With r2SCAN, we obtain for an In atom (with a share of the trapped electrons; neighbours O at 2.08, 2.10, 2.12 and 2.19 Å; nearest metal In at 3.00 Å; 1.97 Å from the defect) at an O vacancy (charge 0; the missing O was bonded to 3 In and 1 Ga; nearest metals In at 1.6 Å, In at 2.0 Å, Ga at 2.4 Å, In at 2.4 Å and In at 3.7 Å) in a-In-Ga-O (cation ratio In:Ga = 1:1) (remark: a learned potential made the glass) a sphere-projected s population difference for the same atom (defective minus defect-free) of 0.04.
Calculations on an Al–C defect pair (Al_Si–C_Si) in 4H-SiC (4H polytype, charge 0, spin 1/2, on the quasi-cubic site of Si and the quasi-cubic site of Si, about C1 symmetry, nucleus: C with 1 C at 1.59 Å, 2 Si at 1.94 Å and 1 Al at 2.16 Å, with the most spin) with r2SCAN on HSE06 geometries yield a Voronoi spin population of the atom of 0.321 electrons.
With optB88-vdW//rev-vdW-DF2, we obtain for the reaction SiH3CH3* → SiH2CH3* + H* on Si-terminated TaSi2(10-12) precovered with 7.9 CH3 per nm² (1.53 nm² cell) (remark: the same calculation in rev-vdW-DF2 missed its lab check on clean surfaces' barriers; the surface itself rearranges; the layer rearranges into a lower form than its reference; an adsorbed state may be short-lived; the layer has a lower arrangement that the search missed; counts from the reactant's rearranged layer; the top may be too high, as its layer is in a higher form than the reactant's; only an estimate, as no saddle converged) an Ea from the adsorbed reactant of 0.21 eV.
With r2SCAN, we obtain for an In atom (bonded to 6 O; 3.54 Å from the defect) at interstitial H (charge -1; as H on metal; nearest metals Ga at 1.6 Å, In at 2.0 Å, In at 3.1 Å, In at 3.3 Å and In at 3.4 Å) in amorphous mixed oxide of indium, gallium and zinc in the atomic proportions 4:1:1 (remark: such values missed their lab check, which had only other elements; a learned potential made the glass; usually not the lowest form at this charge; includes a lasting rearrangement of the glass) a C_Q(¹¹⁵In) of 107 MHz and an asymmetry parameter of the nuclear quadrupole interaction of 0.56.